hexagonal β-CuCNS, point defect Al_Cu, on 1 of 18 sublattice sites
functional: GAM
remark: doubtful: it includes the strain energy of another functional's geometry
substitution energy E_sub: 3.72 eV

orthorhombic Cr3CN(110) slab (Cmcm), 5.3 Å slab
functional: r2SCAN
mean NN distance: 1.885 angstrom
extent of the slab's atomic coordinates along the surface normal: 3.992 angstrom
minimum interatomic distance: 1.821 angstrom

tetragonal Pt2CuAl (P4/mmm), point defect Na_Al, on 1 of 8 sublattice sites
functional: optPBE-vdW
electronic density of states near the Fermi level (within about 0.4 eV): 0.270 states/eV per atom

trigonal CaPtGe (P31m), neutral point defect Ca_Pt (next to 6 Ca and 3 Ge), pure-element reservoirs, 27-atom supercell
functional: optB88-vdW
remark: doubtful: it includes the strain energy of another functional's geometry
E_f: 3.46 eV

Mg3HgTe4 (P-43m), In substituting for Hg, 1 in 4
functional: AM05
remark: doubtful
total spin moment per cell: 0.466 μ_B
largest local magnetic moment (spin contribution): 0.089 μ_B

monoclinic GeSi4C4Sn (Cm)
functional: r2SCAN
electronic density of states near the Fermi level (within about 0.4 eV): 0.096 states/eV per atom

orthorhombic ScZr2Al3 (Imma)
functional: OFR2
electronic density of states near the Fermi level (within about 0.4 eV): 0.744 states/eV per atom

Hf3Zn2In, slab model of the (101) surface, thickness ≈ 12 Å, indexed as {301} in the underlying tetragonal cell, Cu substituted for the outermost Zn
functional: HSE06
electronic density of states near the Fermi level (within about 0.2 eV): 0.737 states/eV per atom

monoclinic Na2ScSbSe4 (P2/m)
functional: r2SCAN
a-axis length: 7.046 angstrom
b-axis lattice constant: 4.020 angstrom
c-axis lattice parameter: 7.282 angstrom

hexagonal LaYSc6 (P-6m2)
functional: PBEsol
ΔEf: 0.04 eV atom⁻¹

CaRuSn, slab model of the (100) surface, ~9 Å thick, indexed on the ordered crystal's axes, outermost Ca replaced by Y
functional: EV93
work function φ: 3.34 eV

monoclinic V2NiSi2 (C2/m), point defect Fe_Ni, on 1 of 6 sublattice sites
functional: PBEsol
electronic density of states near the Fermi level (within about 0.4 eV): 0.720 states/eV per atom

HgSbP (P3m1), (11-20) surface, 3.8 Å film
functional: PBEsol
γ_surf: 0.29 J/m2

monoclinic ThIn2PbTe4 (P2/m), point defect Tl_In (site 1 of 2), on 1 of 8 sublattice sites
functional: r²SCAN+rVV10
substitution energy E_sub: -0.43 eV

cubic BaSrAgBi(110) slab (F-43m), 11.5 Å slab
functional: HSE06
mean NN distance: 3.478 angstrom
extent of the slab's atomic coordinates along the surface normal: 8.901 angstrom
minimum interatomic distance: 3.381 angstrom

monoclinic Cs2BaSn2S4(010) slab (C2/m), 4.1 Å slab
functional: r2SCAN
EA: 2.46 eV